Calculated properties

According to r2SCAN molecular dynamics, the recoil ejection of Ga from the surface of reconstructed β-Ga2O3(010) without any termination (one trajectory, Ga atom with 4 Ga-O bonds to the surface, 0.29 Å down from the highest atom, given 20.55 eV at 50° from the outward surface normal, random unshadowed azimuth, cell area 1.37 nm², T = 0 K) has a backward pull on the Ga atom 11.1 fs into the trajectory of 3.12 eV/Å, a backward pull on the Ga atom 23.45 fs into the trajectory of 2.84 eV/Å, a backward pull on the Ga atom 35.25 fs into the trajectory of 1.44 eV/Å, a backward pull on the Ga atom 49.18 fs into the trajectory of 1.48 eV/Å, a backward pull on the Ga atom 65.44 fs into the trajectory of 1.08 eV/Å and a backward pull on the Ga atom 80.62 fs into the trajectory of 1.01 eV/Å.